{"compound": "Al2ScCu3Se6", "space_group": "C2, #5", "method": "HSE06+D3", "V/N [A^3/atom]": 22.3}
{"compound": "Hf2SrBaO6", "space_group": "R3m, #160", "method": "PBEsol", "remark": "doubtful", "formation energy [eV atom⁻¹]": -3.40}